Simulation summary

Compound & Case & Method & in-plane transverse strain [%] \\
\hline
Ga4TeSeS2 & 2D sheet, +0.75% uniaxial strain along a shortest lattice vector & GGA-PBEsol & -0.186 \\
TiSn$_3$Se$_8$ & atomically thin sheet, -0.75% uniaxial strain in its plane, at right angles to a shortest lattice vector & HSE & 0.173 \\
WMoS$_3$Se & atomically thin sheet, -2% uniaxial strain in its plane, at right angles to a shortest lattice vector & HSE & 0.484 \\
HfZrTi2Se8 & sheet, -0.5% uniaxial strain in its plane, at right angles to a shortest lattice vector & HSE & 0.102 \\
CuCl2 & sheet, -2.4% uniaxial strain in its plane, at right angles to a shortest lattice vector & r²SCAN & 0.214 \\
GaB$_3$N$_2$P$_2$ & atomically thin sheet, +1% uniaxial strain in its plane, at right angles to a shortest lattice vector & HSE & -0.155 \\
CrOCl & sheet, -1% uniaxial strain in its plane, at right angles to a shortest lattice vector & r²SCAN & 0.165 \\